First-principles data

Formula & System & Theory & Remark & r(Al-H) [Å] & r(Al-N) [Å] & Length of the Al-Ni bond to the substrate [Å] & Length of the Al-Si bond to the substrate [Å] & Vertical offset Δz from the highest non-H atom of the pre-adsorption surface [Å] \\
\hline
bare NiSi(010), in the setting Pnma, whose b is the shortest axis & Al atom (in C3H10AlN; bonded to H and N, and to Ni and Si of the surface) of reacted AlH3(NMe3) (split into C3H11AlN (on Ni and Si) and H (on Si)), coverage 0.89 per nm² & r²SCAN+rVV10 & the thin slab distorts; the surface is metastable, as it has a lower form; other products may be lower & 1.80 & 2.06 & 2.35 & 2.41 & 1.2 \\